- LuZrO3F (P21): r²SCAN, of the electrons alone, at long wavelengths refractive index 2.009, refractive index anisotropy (Δn) 0.132
- YTiTaO₆ (#14): r²SCAN, of the electrons alone, at long wavelengths refractive index 2.261, refractive index anisotropy (Δn) 0.133
- K2Si4O9 (C2): r²SCAN, of the electrons alone, at long wavelengths refractive index 1.479, refractive index anisotropy (Δn) 0.006 [observed: K2Si4O9 (amorphous): refractive index = 1.495 (at 589 nm)]
- KZn(CO3)F (P-6): r²SCAN, of the electrons alone, at long wavelengths refractive index 1.572, refractive index anisotropy (Δn) 0.125
- SnF₂ (#40): r²SCAN, of the electrons alone, at long wavelengths refractive index 1.774, refractive index anisotropy (Δn) 0.127
- KTaW₂O₉ (#5): r²SCAN, of the electrons alone, at long wavelengths refractive index 2.151, refractive index anisotropy (Δn) 0.084
- LaSBr (#62): r²SCAN, of the electrons alone, at long wavelengths refractive index 2.366, refractive index anisotropy (Δn) 0.021
- Li₄TiO₄ (#63): r²SCAN, of the electrons alone refractive index 1.759, refractive index anisotropy (Δn) 0.056